Calculated properties

r2SCAN+rVV10 predicts that a 5-layer stack of WS2 in AbA CaC AbA BaB AcA stacking (sites lettered from the bottom, anions in capitals) has a spacing between the facing atomic planes of layers 1 and 2 (from the bottom) of 3.129 Å, a spacing between the facing atomic planes of layers 2 and 3 (from the bottom) of 3.119 Å, a spacing between the facing atomic planes of layers 3 and 4 (from the bottom) of 3.127 Å and a spacing between the facing atomic planes of layers 4 and 5 (from the bottom) of 3.129 Å.
DFT-LDA predicts that a 5-layer stack of BN in Ab Ca Ab Ca Ac stacking (sites lettered from the bottom, anions in capitals) (remark: not checked against measurements) has a spacing between the facing atomic planes of layers 1 and 2 (from the bottom) of 3.224 Å, a spacing between the facing atomic planes of layers 2 and 3 (from the bottom) of 3.228 Å, a spacing between the facing atomic planes of layers 3 and 4 (from the bottom) of 3.228 Å and a spacing between the facing atomic planes of layers 4 and 5 (from the bottom) of 3.248 Å.
r2SCAN+rVV10 predicts that a 5-layer-thick WSe2 nanosheet stacked in the order AbA, BaB, AbA, BaB, AbA (sites lettered from the bottom, anions in capitals) has a spacing between the facing atomic planes of layers 1 and 2 (from the bottom) of 3.269 Å, a spacing between the facing atomic planes of layers 2 and 3 (from the bottom) of 3.262 Å, a spacing between the facing atomic planes of layers 3 and 4 (from the bottom) of 3.262 Å and a spacing between the facing atomic planes of layers 4 and 5 (from the bottom) of 3.269 Å.